{"compound": "BeZnTe2 (010) surface", "space_group": "Pmc2_1, #26", "system": "d_slab = 7.1 Å", "method": "HSE03", "electron affinity χ [eV]": 2.91}
{"compound": "CsPdCl3 (110) surface", "space_group": "Ibam, #72", "system": "d_slab = 8.3 Å", "method": "WC", "electron affinity χ [eV]": 4.20}
{"compound": "yttrium(III) selenide (010) surface", "space_group": "C2/c, #15", "system": "d_slab = 18.0 Å", "method": "DFT (PBEsol)", "electron affinity χ [eV]": 3.92}
{"compound": "HBiSe2O6", "space_group": "Cmc2_1, #36", "system": "isolated sheet, 1L", "method": "r2SCAN+D3(BJ)", "remark": "doubtful", "electron affinity χ [eV]": 2.42}
{"compound": "Ga2AsBi (110) surface", "space_group": "I-42d, #122", "system": "d_slab = 6.4 Å", "method": "HSE12s+SOC", "electron affinity χ [eV]": 4.42}
{"compound": "Cd4Se3Te", "space_group": "R3m", "system": "(11-20) surface, 10.9 Å film", "method": "DFT (PBEsol)", "electron affinity χ [eV]": 4.35}
{"compound": "Ga3Al2As4Sb (010) surface", "space_group": "Cm, #8", "system": "d_slab = 4.1 Å", "method": "HSE12s", "electron affinity χ [eV]": 3.52}
{"compound": "SnGeBi4Te8", "space_group": "P2/m, #10", "system": "isolated sheet, layer count 2", "method": "DFT-LDA", "electron affinity χ [eV]": 4.59}
{"compound": "strontium iron niobate (010) surface", "space_group": "P2_1/c, #14", "system": "d_slab = 5.6 Å", "method": "DFT (PBEsol)", "remark": "not the ground state", "electron affinity χ [eV]": 3.06}
{"compound": "AgBSe2", "system": "Ge-on-B substitution in a sheet, on 1 of 8 sublattice sites", "method": "r2SCAN meta-GGA", "remark": "doubtful", "electron affinity χ [eV]": 4.91}
{"compound": "SrCl4 (100) surface", "space_group": "P-1, #2", "system": "d_slab = 5.1 Å", "method": "r2SCAN meta-GGA", "electron affinity χ [eV]": 4.93}
{"compound": "KCO2H (100) surface", "space_group": "Cmcm, #63", "system": "d_slab = 11.7 Å", "method": "HLE17", "electron affinity χ [eV]": 3.28}
{"compound": "Hf2CN4 (10-11) surface", "space_group": "P-3m1, #164", "system": "d_slab = 8.5 Å", "method": "HSE06 hybrid DFT", "electron affinity χ [eV]": 2.28}
{"compound": "GaAlPAs (11-20) surface", "space_group": "P3m1, #156", "system": "d_slab = 3.9 Å", "method": "DFT (PBEsol)", "electron affinity χ [eV]": 3.81}
{"compound": "InSnTe", "space_group": "R-3m, #166", "system": "isolated sheet, 1L", "method": "SG4", "electron affinity χ [eV]": 4.29}
{"compound": "ordered In0.2Ga0.8As (100) surface", "space_group": "I-4m2, #119", "system": "d_slab = 6.1 Å", "method": "HSE06 hybrid DFT", "electron affinity χ [eV]": 4.55}
{"compound": "Ba2MgS2I2 (100) surface", "space_group": "I4/mmm, #139", "system": "d_slab = 5.0 Å", "method": "HSE06 hybrid DFT", "electron affinity χ [eV]": 2.37}
{"compound": "MoSSe", "system": "P-on-Se substitution in a sheet, on 1 of 12 sublattice sites", "method": "HSE06 hybrid DFT", "electron affinity χ [eV]": 5.22}
{"compound": "Na2ThF6 (10-10) surface", "space_group": "P321, #150", "system": "d_slab = 15.6 Å", "method": "OFR2", "electron affinity χ [eV]": 1.10}
{"compound": "rutile germania (100) surface", "system": "d_slab = 11.1 Å", "method": "HSE06@PBE", "electron affinity χ [eV]": 5.82}
{"compound": "Ag2SiSeTe2 (010) surface", "space_group": "Cmc2_1, #36", "system": "d_slab = 3.7 Å", "method": "DFT (PBEsol)", "electron affinity χ [eV]": 3.75}
{"compound": "Pb2CdSeTe2", "space_group": "C2/m", "system": "(110) surface, 8.3 Å film", "method": "TM", "electron affinity χ [eV]": 3.44}
{"compound": "ordered PbS0.5Te0.5 (001) surface", "space_group": "C2/m, #12", "system": "d_slab = 21.5 Å", "method": "DFT (PBEsol)", "electron affinity χ [eV]": 3.68}
{"compound": "InGa2P3", "space_group": "C2/m", "system": "(100) surface, 6.0 Å film", "method": "r2SCAN meta-GGA", "electron affinity χ [eV]": 3.98}